Calculated properties

[r²SCAN+rVV10] (100)-oriented HfF4 surface, reaction HfBr* + F* + HBr(g) → HfBr2* + HF(g) at a top Hf atom (originally bonded to 6 F), surface unit cell of 1.52 nm² (remark: not checked against measurements; a state may be metastable): ΔE of ligand uptake = 0.40 eV
[ωB97M-V//r²SCAN+rVV10] α-AlF3 (01-12) surface with one additional AlF3 unit on it, reaction Al(CH3)* + F* + Al(CH3)3(g) → Al(CH3)2* + AlF(CH3)2(g) at the added Al atom (originally bonded to 5 F), surface unit cell of 1.92 nm² (remark: not checked against measurements): ΔE of ligand uptake = 0.26 eV